Calculated properties

HfTe2 in P-3m1, no. 164, under biaxial strain of +1% in the (0001) plane; PBE+D3(BJ); V/N: 29 Å^3/atom
YSc2AlN4 in Cm, no. 8; DFT-r2SCAN; V/N: 12 Å^3/atom
Mn3Al4Si2 in C2, no. 5; DFT-PBE; V/N: 13 Å^3/atom
VRhCd2 in Fm-3m, no. 225; DFT-PBEsol (remark: doubtful); V/N: 16 Å^3/atom
WSSe in P-6m2, no. 187; GFN1-xTB (tight binding); V/N: 18 Å^3/atom
La2NiZnS6 in R-3, at 4 GPa; PET-OMAD-S (machine-learned potential); V/N: 18 Å^3/atom
Er6Fe16Ge7 in Fm-3m, no. 225; DFT-PBE; V/N: 15 Å^3/atom
Eu2Sc2CAs2 in P-6m2, no. 187; SevenNet-l3i5 (machine-learned potential); V/N: 24 Å^3/atom